Simulation summary

Calculations on CdI2-type hafnium(IV) sulfide ((0001) in-plane biaxial strain of +1.5%) with DFT-LDA yield a calculated smallest direct gap of 1.699 eV.

Calculations on CsC2O2 in C2/m, No. 12 (+2.4% [010] uniaxial strain) with r2SCAN meta-GGA yield a calculated smallest direct gap of 3.183 eV.

With HSE06 hybrid DFT, we obtain for MgKPCl6 in P312, No. 149 ((10-10) in-plane biaxial strain of +3.6%) a calculated smallest direct gap of 4.195 eV.

With HSE06 hybrid DFT, we obtain for wurtzite-stannite CZSiS ([001] axis strained by +2.25%, remaining dimensions unchanged) a calculated smallest direct gap of 2.613 eV. Experimentally, unstrained Cu2ZnSiS4 (wurtz-stannite, Pmn21) has a smallest direct gap of 3.39 eV (single crystal, E perpendicular to c, extrapolated to 0 K, piezoreflectance).